crystal	space group	theory	result
FeScBC	P4/nmm	r²SCAN	unscreened plasma energy of free electrons 3.73 eV; least unscreened plasma energy over polarisations 3.55 eV; lowest plasmon 13.22 eV; sunlight absorbed by an opaque piece 48 %; daylight through a 10 nm film 29 %; width of hyperbolic range 0.00 eV
Ga₃Pt₄MgSr₂	P4̄m2	r²SCAN	unscreened plasma energy of free electrons 3.82 eV; least unscreened plasma energy over polarisations 3.77 eV; lowest plasmon 12.74 eV; plasmonic quality −ε1/ε2 at 633 nm 0.76; sunlight absorbed by an opaque piece 35 %; daylight through a 10 nm film 36 %
Ga₄PtRuSc₂	Amm2	r²SCAN	unscreened plasma energy of free electrons 4.08 eV; least unscreened plasma energy over polarisations 3.36 eV; lowest plasmon 14.75 eV; plasmonic quality −ε1/ε2 at 633 nm 0.09; sunlight absorbed by an opaque piece 42 %; daylight through a 10 nm film 27 %
In₃CuPd₂Mg₃	P6̄2m	r²SCAN	unscreened plasma energy of free electrons 5.80 eV; least unscreened plasma energy over polarisations 5.69 eV; lowest plasmon 12.23 eV; plasmonic quality −ε1/ε2 at 633 nm 1.3; sunlight absorbed by an opaque piece 26 %; daylight through a 10 nm film 30 %